1. CdHgZn₃Te₅ (No. 44): r2SCAN meta-GGA computed minimum direct band gap 1.010 eV
2. MgCdZn2O4 (P-42m): GW (G₀W₀@HSE06) computed minimum direct band gap 2.889 eV